DFT results

Task: estimate the PBEsol result for CrTiHfN3 in Imm2 (+1% biaxial strain in the (001) plane).
Answer: longest distance from Hf to its first shell of neighbours 2.204 Å and strain normal to the (001) plane -0.763 %

Task: estimate the PBEsol result for Sn₂ZnCd₃O₈ in Pm.
Answer: mean electron mass 0.14 electron masses

Task: estimate the PBEsol result for Mo₂NbW in P2/m.
Answer: lowest optical phonon at the zone centre (negative if imaginary) 160.3 cm⁻¹

Task: estimate the LDA (VWN) result for ZrTi2TaVN5 in Imm2.
Answer: net moment 0.05 μB per atom

Task: estimate the RPBE result for TiZrN₂ in P2/m (remark: doubtful: it includes the strain energy of another functional's geometry).
Answer: energy of formation -1.51 eV per atom

Q: What does HSE06@PBE give for Mg2CdZnO4 in P4/mmm (-0.5% biaxial strain in the (100) plane)?
A: The calculated band gap is 1.60 eV.

Q: What does PBE give for Al₃Ir in C2/m?
A: The volume is 14.8 Å³ per atom.

Task: estimate the PBE+D3(BJ) result for TaMoS4 in P-6m2 (+3.6% biaxial strain in the (0001) plane).
Answer: lattice constant a 3.341 Å, lattice constant c 11.90 Å, density 5.847 g/cm³, mean distance to the nearest neighbour 2.461 Å, shortest distance from Ta to its first shell of neighbours 2.477 Å and longest distance from Ta to its first shell of neighbours 2.477 Å

Task: estimate the RPBE result for a 2D sheet of lead(II) selenide.
Answer: ionization potential 4.50 eV

Q: What does PBE give for Pt₃PdSiGe₃ in Pm ((010)-plane biaxial strain: +1.6%, cell clamped out of plane)?
A: The density of states within about 0.2 eV of the Fermi level is 0.287 states/eV per atom, the energy relative to the unstrained cell is 8.020 meV/atom and the mean in-plane stress, positive in tension is 4.578 GPa.

Task: estimate the PBE result for Rh₃IrMn₁₁ in Fm3̄m.
Answer: energy of formation 0.30 eV per atom

Task: estimate the SevenNet-l3i5 (machine-learned potential) result for HfZrTiN3 in P3m1 (-0.5% uniaxial strain along [0001]).
Answer: volume 11.2 Å³ per atom